Computed values

DFT-r2SCAN predicts that lithium diffusion by exchange with a vacancy in copper (Fm-3m) (substitutional on the Cu site, paired with V_Cu) has a Bader charge of Li (at the transition state) of 0.84 e, a magnetic moment of Li (at the transition state) of 0.0 μB, a relaxation volume (at the transition state) of -0.9 Å³ and a shortest Li-Cu distance (at the transition state) of 2.48 Å.
r²SCAN+rVV10 predicts that one Li atom on a suspended 1H-MoS2 monolayer having a single upper-face S vacancy, with 2% biaxial tensile strain (as adsorbed, bottom-side approach) has a Bader charge of Li of 0.91 e, a Hirshfeld moment of Li of 0.00 μB, a net spin moment of 1 μB, a shortest Li-S distance of 2.38 Å and a shortest Li-Mo distance of 2.96 Å.
r²SCAN+rVV10 predicts that one Li atom on free-standing monolayer 1H-WS2 with one W vacancy (where it lands) has a Bader charge of Li of 0.89 e, a Hirshfeld moment of Li of 0.00 μB, a net spin moment of 1 μB and a shortest Li-S distance of 2.27 Å.
DFT-r2SCAN gives a single Li atom inserted into an amorphous SiCN:H network with 39 at.% H (defect charge 0, energetically preferred site of each cell, arithmetic mean over cells) (remark: the glass is a bond-switching model; charge or spin leaves the guest in some cells) a Bader charge of Li of 0.89 e and a net spin moment of 1 μB.
DFT-r2SCAN gives a carbon-for-silicon substitution paired with a lithium interstitial in low quartz (silica) (charge +1, atom: Li with 4 O at 1.95 to 2.03 Å and 1 C at 2.50 Å, part of the defect) a Bader charge of Li (ground state) of 0.87 e.
DFT-r2SCAN predicts that an extra Li atom in amorphous Ta2N (relaxed from the largest voids, mean over sites) (remark: a learned potential made the glass) has a Bader charge of Li (at rest) of 0.83 e, a Bader volume of Li (at rest) of 2.7 Å³, a magnetic moment of Li (at rest) of 0.0 μB and a distance from Li to its nearest atom (at rest) of 1.91 Å.
DFT-r2SCAN gives an excess Li atom in non-crystalline InGaZnO4 (defect charge +1, energetically preferred site of each cell, arithmetic mean over cells) (remark: a learned potential made the glass) a Bader charge of Li of 0.90 e and a net spin moment of 0 μB.
DFT-r2SCAN gives lithium diffusion by exchange with a vacancy in rhodium (Fm-3m) (substitutional on the Rh site, paired with V_Rh) a Bader charge of Li (at the transition state) of 0.84 e, a magnetic moment of Li (at the transition state) of 0.0 μB, a relaxation volume (at the transition state) of -5.2 Å³ and a shortest Li-Rh distance (at the transition state) of 2.36 Å.
r²SCAN+rVV10 gives Li/h-BN free-standing monolayer with a pentagon-heptagon grain boundary, tilt angle 21.8°, homoelemental B-B bonds (one Li atom) (landing site when arriving from above) a Bader charge of Li of 0.88 e, a Hirshfeld moment of Li of 0.15 μB, a net spin moment of 1 μB, a shortest Li-N distance of 2.11 Å and a shortest Li-B distance of 2.24 Å.
DFT-r2SCAN predicts that interstitially incorporated lithium at the prismatic fault with (11-20) habit plane in gallium nitride (P6_3mc) (R = 1/2[1-101], q = +1) has a Bader charge of Li (on the lowest site in the fault) of 0.88 e, a distance from Li to its nearest atom (on the lowest site in the fault) of 2.038 Å, a Bader charge of Li (far from the fault) of 0.85 e and a distance from Li to its nearest atom (far from the fault) of 1.945 Å.
DFT-r2SCAN predicts that lithium hopping between interstitial positions in nickel monosilicide (Pnma) (short axis b, intermediate axis a, long axis c) has a Bader charge of Li (in the lowest state) of 0.77 e, a magnetic moment of Li (in the lowest state) of 0.0 μB, a relaxation volume (in the lowest state) of 9.5 Å³, a shortest Li-Si distance (in the lowest state) of 2.13 Å and a shortest Li-Ni distance (in the lowest state) of 2.16 Å.
r²SCAN+rVV10 predicts that one Li atom on free-standing graphene with a six-atom hole (one ring) whose 6 rim atoms are replaced by O (where it lands) has a Bader charge of Li of 0.95 e, a Hirshfeld moment of Li of 0.00 μB, a net spin moment of 0 μB and a shortest Li-O distance of 1.99 Å.